Computed values

At the r2SCAN level, the (B_Si–N_O) defect complex in sinoite (Si2N2O) (charge +2, C1 symmetry, atom: the defect's N, with 1 N and 1 B as neighbours) (remark: the ground state's spin is unsure) shows a largest eigenvalue of the on-site force-constant matrix (all other atoms held fixed) of 55.1 eV/Å², an on-site force constant along the intermediate principal axis (all other atoms fixed) of 23.3 eV/Å² and a minimum principal value of the onsite force-constant tensor Φii (all other atoms clamped) of 10.9 eV/Å².
At the r2SCAN level, titanium grain boundary diffusion in fcc rhodium at the Σ9 (221)[1-10] symmetric tilt GB (remark: this method missed its lab check) shows a migration barrier of the Ti_Rh–V_Rh complex in the [1-10] direction of 0.88 eV, a migration barrier of the Ti_Rh–V_Rh complex in the [11-4] direction of 1.22 eV, an energy barrier for Ti interstitial or interstitialcy migration along [1-10] of 0.54 eV and an energy barrier for Ti interstitial or interstitialcy migration along [11-4] of 1.48 eV.
At the harmonic transition-state theory on RPBE//rev-vdW-DF2 level, the reaction Al(acac)* → Al* + acac* on Al/Cu-terminated η2-CuAl(001) (axes b < c < a) (acac: acetylacetonate) (remark: DFT didn't follow the whole path) shows a lg(k_fwd/s⁻¹) at 200 °C of 8.7, a lg(k_fwd/s⁻¹) at 300 °C of 9.7, a lg(k_fwd/s⁻¹) at 400 °C of 10.5 and a log10 of the reverse rate constant in s⁻¹ at 300 °C, per site at unit coverages of 7.5.
According to binary-encounter-Bethe (BEB) theory on G0W0 levels//ωB97X-D3(BJ), gaseous 2-C5F8 (name: octafluoro-2-pentyne) (remark: not checked against measurements) has a total ionisation cross section σ_ion for 200 eV electrons of 15.0 Å², a total ionisation cross section σ_ion for 500 eV electrons of 9.94 Å² and a total ionisation cross section σ_ion for 1000 eV electrons of 6.34 Å².
According to HSE06 on r²SCAN+rVV10 geometries, Be+Ge co-substituted GaN in the zinc blende structure (cation site fractions: Be 8.33%, Ge 8.33%) (unstressed, disorder represented by a single Ga40Be4Ge4N48 quasirandom cell) (remark: not checked against measurements) has a valence band offset relative to the wurtzite phase (anion-aligned) of -0.15 eV and a CBM offset from the wurtzite phase with alignment at the anions of -0.09 eV.
According to rev-vdW-DF2, the reaction RhCl(CO)2* → RhCl(CO)* + CO* on Si-terminated MnP-type RhSi(011) (axes b < a < c) precovered with 7.6 Cl per nm² (1.58 nm² cell) (remark: this method missed its lab check on clean surfaces' barriers; the layer rearranges into a higher form than its reference, and a lower one may exist; any barrier to entering the layer is left out) has an energy of the activated complex relative to the reactant in the gas phase of -1.46 eV.
According to PBEsol, a single B adatom on Ta(110) (remark: the same calculation in r2SCAN+rVV10 missed its lab check on barriers) has a minimum activation energy for surface diffusion by hopping of 1.065 eV.
At the r2SCAN level, the (B_Al–Mg_Al) defect complex in w-AlN (charge 0, Cs symmetry, local vibrational mode: the highest of 3, mainly a stretch of N-B) shows a Δω_harm (¹¹B→¹⁰B at defect B) of 32.2 cm^-1 and a change in harmonic vibrational frequency upon ¹⁵N labeling of one ¹⁴N located 1.47 Å from the B of the defect of -10.5 cm^-1.
At the PBEsol on r²SCAN+rVV10 geometries level, a shorted FeCAP made of (001)-oriented Pca21 HfO2 and Zr(0001) electrodes (monodomain layer 8 cation planes thick, abrupt junctions, hcp Zr strained to be commensurate with it, P taken as the difference from cubic fluorite) (remark: the same calculation in HSE06 missed its lab check; the electrode is strained by up to 7.1%; an electrode reconstructed) shows a conduction-band offset from the electrode Fermi level (P away from the interface) of 0.89 eV, an electron barrier height for polarization directed toward the interface of 1.14 eV, a φBp at the interface where P points from the electrode into the film of 3.49 eV and a hole Schottky barrier height with polarization pointing toward the interface of 3.24 eV.
According to ωB97M-V//ωB97X-D3(BJ), the gas-phase dissociation SePh2⁺ → SePh⁺ + Ph (remark: not checked against measurements) has an E_diss at 0 K of 3.73 eV.
At the HISS level, O vacancy with added H near the amorphous HfO2/amorphous InGaZnO4 interface (in the amorphous HfO2, 1.1 Å away from interface 1) (remark: one site in one model; the defect moves or rebonds away from this site; a lower state of another sort isn't counted; a lower structure may be missing; the passivant doesn't stay bonded at the defect; includes a wider rearrangement of the stack; not checked against measurements) shows a passivation reaction energy referenced to H2 molecules, with the Fermi level at mid-gap of amorphous InGaZnO4 (negative = exothermic) of -2.33 eV.
At the r²SCAN+rVV10 level, an isolated Mn adatom on Al(111) under 3% biaxial compressive strain (remark: this method missed its lab check on metal adatoms) shows an energy change on adsorbing an isolated atom on the surface (negative if bound) of -1.925 eV.
According to LAK on r²SCAN geometries, an In atom (bonded to 5 O; 3.02 Å from the defect) at interstitial H (charge -1; as H on metal; nearest metals Zn at 1.7 Å, In at 2.1 Å, In at 2.2 Å, In at 3.0 Å and In at 3.0 Å) in amorphous indium zinc oxide with an atomic In:Zn ratio of 2:1 (remark: such values missed their lab check, which had only other elements; a learned potential made the glass; usually not the lowest form at this charge) has a quadrupole coupling constant C_Q of ¹¹⁵In of 109 MHz.
At the HSE06-D3//r²SCAN+rVV10 level, adsorbed NH on a bare monoclinic HfO2 (-111) surface (undissociated, 0.76 molecules/nm²) (remark: not checked against measurements) shows an adsorption energy E_ads (negative = exothermic) of -2.41 eV.
At the r²SCAN on r²SCAN+rVV10 geometries level, 2H-MoTe2 (P63/mmc) with 12.5% of the Mo atoms replaced by Re (1.6×10²¹ cm⁻³) (bulk van der Waals crystal, ordered neutral dopants, lattice fixed at undoped-host r2SCAN+rVV10 values, mm2 (C2v) site, without spin-orbit coupling) (remark: not checked against measurements; another form is close in energy, and other methods may prefer it) shows a calculated average energy above Ev of the dopant-induced gap band in the majority-spin channel of 0.51 eV, a calculated lower edge of the majority-spin in-gap impurity band relative to the VBM of 0.24 eV, a calculated majority-spin in-gap impurity band maximum above the valence band edge of 0.63 eV, an electron occupancy of the in-gap impurity band in the majority-spin channel of 98 %, an in-gap IB weight on Re (majority spin, ↑) of 29 % and a weight of the majority-spin in-gap impurity band on the neighbors of Re of 14 %.
At the B3LYP-D4/C-PCM level, the intermediate in the aqueous cleavage of the Ge-H bond of GeH3-H by NH2O⁻ (3 further explicit waters, etchant at 1 mol/L, direct path with no adduct; at this point: with the bond broken and a new group on the center) shows a Ge–H distance to the leaving group of 5.578 Å, a Ge-O bond length (entering group) of 1.858 Å and an angle of the new bond relative to the bond to the leaving group of 21 degrees.
At the PBEsol on r²SCAN geometries level, one impact of a neutral 25 eV Ne atom on F-terminated Si(100)-(2×1) (one F per dimer atom) (normal incidence, aimed 0.1 Å from the highest Si atom, on a line passing 0.59 Å from an F 1.5 Å above the top and 0.10 Å from an Si at the top, slab at 0 K) (remark: not checked against measurements; one trajectory, not a mean) shows a net energy change of the relaxed slab plus any departed species at rest, relative to the pristine slab and the free projectile of 2.94 eV.
According to r2SCAN, AlTi2C (P63/mmc, hexagonal) (MAX-phase structure under uniaxial tensile stress along [2-1-10], lateral and shear stresses relaxed to zero) has a strain energy at 1% tensile strain of 1.3 meV atom⁻¹, a strain energy at 2.5% tensile strain of 7.8 meV atom⁻¹, a strain energy at 5% tensile strain of 29.7 meV atom⁻¹, a strain energy at 7.5% tensile strain of 63.5 meV atom⁻¹, a strain energy at 10% tensile strain of 107.3 meV atom⁻¹ and a strain energy at 12.5% tensile strain of 159.2 meV atom⁻¹.
According to RPBE//r²SCAN+rVV10, the ligand transfer F* + HBr → Br* + HF, which hands Br to a top Sc atom (originally bonded to 5 F) on ScF3(100) surface at its five-coordinated site (1.62 nm² supercell) (remark: r2SCAN+rVV10 missed its lab check on barriers; a higher saddle may lie on the way; a lower path may exist; the saddle covers only a later part of the step; the saddle covers only part of the step; the saddle may be that of another motion) has an ETS − E_products(ads) of 0.01 eV.
According to r²SCAN on HSE06 geometries, the (Cl_O–N_O) defect complex in m-ZrO2 (q = +1, S = 1/2, 3-fold and 3-fold coordinated O sites with mean Zr–O distances of 2.09 and 2.09 Å, approximate C1 symmetry) (remark: this charge is never the stable one) has a total spin population on the Cl atoms of 0.00 electrons, a total spin population on the N atoms of 0.84 electrons, a total spin population on the O atoms of 0.17 electrons and a total spin population on the Zr atoms of -0.01 electrons.
At the r²SCAN ΔSCF on r²SCAN+rVV10 geometries level, a C atom (in C6H14NSi; bonded to 3 H and C; one of 4 alike) of reacted SiH3(NiPr2) (split into C6H14NSi (on Pd) and 3 × H (on Pd)) on clean Pd(111) (areal coverage of 0.95 per square nanometer) (remark: its lab check passed, but had no case like this; other products may be lower; the hole is probably overscreened in this small cell) shows a BE(C 1s) relative to the Fermi edge with single-line experimental calibration of 284.52 eV.
According to ωB97M-V//ωB97X-D3(BJ), the gas-phase protolysis Ta(CH3O)(CH3)3Cl + CH3OH → Ta(CH3O)2(CH3)3 + HCl has a κ_Eckart (highest TS, 100 °C) of 1.2, a κ_Eckart (highest TS, 200 °C) of 1.1, a κ_Eckart (highest TS, 300 °C) of 1.1 and a κ_Eckart (highest TS, 400 °C) of 1.1.
At the r²SCAN on r²SCAN+rVV10 geometries level, an O atom (in C3H9O4Si; bonded to C and Si; accepting an H bond from O) of the adsorbed product of the step O-SiMe2(OMe)* + O3 → O-SiMe(OMe)(OOOMe)* (earlier: SiMe2(OMe)2 binds at O-H and loses OMe as MeOH) on α-cristobalite SiO2(101) slab with single (Q3) silanols at a coverage of 4.9 nm⁻² (areal coverage of 0.61 per square nanometer) (remark: the product may have lower forms) shows a net Bader charge of the oxygen atom in the ground state of -1.38 e, a Q_Bader of O (final state, incl. core-hole charge) of -0.78 e and a core-hole-induced increase in the adsorbate's Bader electron count (overestimates CT) of 0.10.
According to r²SCAN on HSE06 geometries, Hf on La's site next to Hf on La's site in hexagonal La2O3 (P-3m1) (charge -1, spin 1/2, about C1 symmetry, nucleus: La with 7 O at 2.29 to 2.66 Å, 6.62 Å from the atom with the most spin) (remark: this charge is never the stable one; the cell is far too small for this state) has a local spin population from Voronoi analysis of 0.005 electrons.